According to vdW-DF-cx, BiThTe [No. 129] has a formation energy of -0.9 eV per atom.
At the r²SCAN level, Cs3PdH [Pm-3m] shows a formation energy of 0.0 eV per atom.
According to r²SCAN, half-Heusler magnesium silver antimonide has a formation energy of -0.3 eV per atom.
At the r²SCAN level, ordered ScMg1.5Cd1.5 [No. 115] shows a formation energy of -0.2 eV per atom.
According to r²SCAN, Bi2HfWO8 [C2] has a formation energy of -2.2 eV per atom.
According to r²SCAN, CuZn2AlS4 [No. 31] has a formation energy of -1.0 eV per atom.
At the r2SCAN+rVV10 level, ordered AgTe1.5S0.5 [No. 164] shows a formation energy of 0.0 eV per atom.
At the r²SCAN level, AgTl3Bi [Amm2] shows a formation energy of 0.1 eV per atom.
According to r²SCAN, thorium(III) chloride (ThCl3) [No. 176] has a formation energy of -2.3 eV per atom.
According to r2SCAN+rVV10, NaCu2NbS4 [Ama2] has a formation energy of -0.9 eV per atom.
According to r²SCAN, YbCdSn [No. 189] has a formation energy of -0.6 eV per atom.
According to r²SCAN, TlZnMoO4(OH) [No. 19] has a formation energy of -1.7 eV per atom.
According to r²SCAN, ScSiB3O8 [No. 14] has a formation energy of -2.9 eV per atom.
At the r²SCAN level, Y2PdAg2 [No. 139] shows a formation energy of -0.5 eV per atom.
According to r²SCAN, Li12ScF15 [C2/m] has a formation energy of -3.3 eV per atom.
At the r2SCAN+rVV10 level, BaAuSnSb [No. 63] shows a formation energy of -0.8 eV per atom.